Within ωB97X-D3(BJ), the reactant complex of the gas-phase ligand exchange PtF6 + In(CH3)3 → Pt(CH3)F5 + In(CH3)2F (triplet) is found to have a In-F distance (bond that the reaction forms) of 2.12 Å and a In-F Mayer bond order (bond that the reaction forms) of 0.45.